First-principles data

| compound | space group | case | theory | remark | result |
|---|---|---|---|---|---|
| Mn4HgSTe4 | R3m | - | DFT-PBEsol | not the ground state | density of states within about 0.2 eV of the Fermi level 0.495 states/eV per atom; spin polarisation near the Fermi level -55.85 %; largest spin moment on one atom 4.392 μB |
| Ca3AgMg2 | P4/mmm | lattice parameters set to Ca3AgIn2 values | DFT-HSE06 | - | density of states within about 0.2 eV of the Fermi level 0.673 states/eV per atom |